compound & space group & theory & result \\
\hline
monoclinic Al(SeH)Se & Pm & r2SCAN+rVV10 & DOS effective mass m$_d$* of the conduction band 1.4 m_0; conduction band effective density of states N$_c$ at 300 K 4.2e+19 cm^-3; ΔE to next CB 0.05 eV; hole effective mass 1.1 m_0; DOS effective mass m*$_{DOS}$ (holes) 1.7 m_0; effective density of states at the valence band edge at 300 K 5.5e+19 cm^-3 \\
rhombohedral Tl$_3$ZrF$_7$ & R3m & r2SCAN & DOS effective mass m$_d$* of the conduction band 0.80 m_0; conduction band effective density of states N$_c$ at 300 K 1.8e+19 cm^-3; ΔE to next CB 1.80 eV; hole effective mass 3.3 m_0; DOS effective mass m*$_{DOS}$ (holes) 6.6 m_0; effective density of states at the valence band edge at 300 K 4.3e+20 cm^-3 \\
orthorhombic LiSr$_2$NH$_2$ & Pnma & r2SCAN & DOS effective mass m$_d$* of the conduction band 3.0 m_0; conduction band effective density of states N$_c$ at 300 K 1.3e+20 cm^-3; ΔE to next CB 0.00 eV; hole effective mass 6.3 m_0; DOS effective mass m*$_{DOS}$ (holes) 23 m_0; effective density of states at the valence band edge at 300 K 2.8e+21 cm^-3 \\
monoclinic Tl$_3$Mg$_2$NpSe$_6$ & C2/m & r2SCAN+rVV10 & DOS effective mass m$_d$* of the conduction band 4.7 m_0; conduction band effective density of states N$_c$ at 300 K 2.5e+20 cm^-3; E(next same-spin CB) − E(lowest CB) 0.26 eV; hole effective mass 1.2 m_0; DOS effective mass m*$_{DOS}$ (holes) 3.2 m_0; effective density of states at the valence band edge at 300 K 1.4e+20 cm^-3 \\